Simulation summary

Q: What does PBE+D3 give for the (100) surface of Sr2Ca2Bi2O (space group Imm2) (12.0 Å film) (remark: doubtful: it includes the strain energy of another functional's geometry)?
A: The surface energy per unit area is 1.01 J/m^2.

Q: What does DFT (LDA) give for the (110) surface plane of zinc-blende InN (5.4 Å thick layer) (remark: doubtful: it includes the strain energy of another functional's geometry)?
A: The surface energy per unit area is 1.60 J/m^2.

Q: What does WC give for the (001) surface plane of fcc Rh (17.2 Å thick layer) (remark: doubtful: it includes the strain energy of another functional's geometry)?
A: The surface energy per unit area is 2.78 J/m^2.

Q: What does DFT-PBEsol give for the (111) surface plane of W (space group Im-3m) (3.6 Å thick layer)?
A: The surface energy per unit area is 3.87 J/m^2.
When W (Im-3m) is measured, the mean surface energy is 2.8 J/m² (crystal-vapor).